First-principles data

* GaZnZrHf in No. 119: r2SCAN+SOC density of states N(E) averaged over approximately E_F ± 0.2 eV 0.659 states/eV per atom, mean magnitude of the group velocity on the Fermi surface 3.838 10⁵ m/s
* WTa2CO2 in No. 38, on the lattice of Ta2WCN2: SCAN density of states N(E) averaged over approximately E_F ± 0.2 eV 0.509 states/eV per atom